DFT results

ZrTaV2Ge2 (No. 99) by AM05 -> density of states within about 0.4 eV of the Fermi level 0.510 states/eV per atom
TiNbIr2SiGe (No. 187), superlattice period 2 + 2 by N12-SX (remark: doubtful: the cell's symmetry or starting geometry may have kept it from a lower structure) -> density of states within about 0.4 eV of the Fermi level 0.368 states/eV per atom
Y6Ga2CN (No. 123), superlattice period 1 + 1 by DFT (r2SCAN) -> density of states within about 0.4 eV of the Fermi level 0.299 states/eV per atom
MoWIrCo (No. 123), superlattice period 1 + 1 by DFT-PBEsol -> density of states within about 0.4 eV of the Fermi level 0.660 states/eV per atom